Computed values

1. MgMnMo2N4 [P-3m1], (11-20) surface, 7.1 Å film: HSE03 (remark: doubtful: this k-mesh is coarse for a metal) work function Φ 4.18 eV
2. MoN(11-20) surface [P6_3/mmc], 7.1 Å thick film: DFT-LDA work function Φ 4.53 eV [lab value: MoN (phase not stated): work function 5.33 eV (capacitor top electrode material)]
3. δ-TiH2(110) surface [Fm-3m], 14.1 Å thick film: GGA-PBEsol work function Φ 3.23 eV
4. RuNiSi2 [P21], (100) surface, 9.1 Å film: GGA-PBEsol work function Φ 4.55 eV
5. D022 TiAl3(100) surface, 3.8 Å thick film: RPBE work function Φ 4.17 eV
6. NiFe(11-20) surface [P-6m2], 8.6 Å thick film: r²SCAN work function Φ 4.15 eV
7. W2Ta(10-10) surface [P-3m1], 7.9 Å thick film: GGA-PBE work function Φ 4.28 eV
8. Mo2ReS6 [Cm], free-standing 2D crystal, 1-layer slab: DFT-LDA work function Φ 4.52 eV
9. SnSTe [P3m1], sheet, 5 layers: PBEsol+D3 (remark: doubtful) work function Φ 5.66 eV
10. NbO, (110)-cut slab, ~8 Å thick, outermost Nb replaced by Sb: r²SCAN work function Φ 3.37 eV
11. hexagonal close-packed Al(10-10) surface, 4.9 Å thick film: MS2 work function Φ 4.05 eV [lab value: Al (Fm-3m): work function 4.1 eV (metal in Al-SiO2-Si contact)]
12. rocksalt ZrN(001) surface [Fm-3m], 9.2 Å thick film: GGA-PBE work function Φ 2.18 eV [lab value: ZrN (Fm-3m): work function 3.9 eV]
13. TiSnSSe3 [Pm], free-standing 2D crystal, 3L: r²SCAN+SOC work function Φ 5.88 eV
14. TaVC(11-20) surface [P3m1], 7.5 Å thick film: GGA-PBE work function Φ 3.56 eV
15. MnP, (100)-cut slab, ~8 Å thick, outermost P replaced by B: DFT-LDA work function Φ 4.72 eV
16. SrBi3(111) surface [Pm-3m], 8.6 Å thick film: vdW-DF-cx work function Φ 3.56 eV